CsNaTe (P63/mmc) by r2SCAN => ρ 3.69 g/cm³, formation energy with respect to competing phases 59 meV/atom, atomisation energy per atom 2.52 eV/atom
EuSc2Ge2 (I4/mmm) by PBE => ρ 5.41 g/cm³, formation energy with respect to competing phases 129 meV/atom, atomisation energy per atom 4.19 eV/atom, DOS(EF) 0.95 per eV per atom